DFT results

α-cristobalite SiO2(101) with a single-silanol density of 4.9 nm⁻², band of the torsion of OH bonded to Si (mixed with the bend of OH bonded to Hf; the lower in wavenumber of 2 such; one mode per cell) at the reacting site after the step Hf-O-H* + InMe3 → Hf-O-InMe2* + CH4 (earlier: HfCl4 binds at O-H and loses Cl as HCl, then H2O replaces the grafted group's Cl with OH, releasing HCl (three times)), cell area 1.6 nm² / rev-vdW-DF2 (remark: such values missed their lab check in r2SCAN+rVV10; the product may have lower forms) / harmonic wavenumber: 776 cm-1